Calculated properties

compound & space group & theory & remark & optical birefringence & observed \\
\hline
scheelite-type BaMoO4 & I41/a & r²SCAN & of the electrons alone, at long wavelengths & 0.00664 & - \\
neodymium phosphate & #14 & r²SCAN & of the electrons alone, at long wavelengths & 0.0690 & - \\
trigonal lithium niobate & - & r²SCAN & of the electrons alone, at long wavelengths & 0.0608 & size of the birefringence = 0.09 (single crystal, at 589 nm) \\
double perovskite strontium yttrium tantalate & - & r²SCAN & of the electrons alone, at long wavelengths & 0.0102 & - \\
BaZnF4 & Cmc21 & r²SCAN & of the electrons alone, at long wavelengths & 0.0316 & - \\
Sr(N3)2 & Fddd & r²SCAN & of the electrons alone, at long wavelengths & 0.358 & - \\
malayaite (CaSnSiO$_{5}$) & - & r²SCAN & of the electrons alone, at long wavelengths & 0.0475 & - \\
bismuth niobate & #52 & r²SCAN & of the electrons alone, at long wavelengths & 0.0811 & - \\